Simulation summary

According to TASK, N_O near the a-SiO$_2$/a-InGaZnO$_4$ interface (1.1 Å into the a-InGaZnO$_4$ from interface 2) (remark: one site in one model; a metastable level in HSE06; the glass itself may hold the carrier; the same calculation in HSE06 missed its lab check) has a transition level above valence band of amorphous InGaZnO4 (0/-1) of 0.33 eV.
According to HSE06, Zn_Al near the a-Al$_2$O$_3$/a-InGaZnO$_4$ interface (a-Al$_2$O$_3$ side, 4.9 Å from interface 2, site with 5 O nearest neighbors) (remark: one site in one model; involves a charge at which the stack's own anions bond to each other; this method missed its lab check) has a transition level above valence band of amorphous InGaZnO4 (+1/0) of 1.07 eV, a transition level below conduction band of amorphous InGaZnO4 (+1/0) of 1.55 eV, a transition level above valence band of amorphous Al2O3 (+1/0) of 0.77 eV and a transition level below conduction band of amorphous Al2O3 (+1/0) of 4.67 eV.
At the HISS level, Sn replacing Ga, plus added H, near the interface of an amorphous HfO$_2$ layer on amorphous InGaZnO$_4$ (1.2 Å into the a-InGaZnO$_4$ from interface 1) (remark: one site in one model; a metastable level in HSE06; the glass itself may hold the carrier; includes a wider rearrangement of the stack; the same calculation in HSE06 missed its lab check) shows a transition level above valence band of amorphous InGaZnO4 (+1/0) of 2.56 eV.